Formula, Case, Functional, Remark, Si–O distance for the scissile bond (attacked to departing atom) [Å], Si–Cl distance (attacked atom to the molecule's Cl) [Å], Distance between the Cl of the molecule and the transferred H [Å], Distance d(O–H) between the leaving and transferred atoms [Å]
amorphous SiO2 of low density, "reaction Si-O + HCl → Si-Cl + H-O of one molecule with one Si-O bond, at one 1.63 Å bond picked as typical, with the attacked Si bonded to 4 O, and the leaving O to 2 Si at an angle of 127° to the bond, with the molecule beside it, before it reacts", r2SCAN+rVV10, the glass is a bond-switching model, 1.64, 4.27, 1.29, 1.89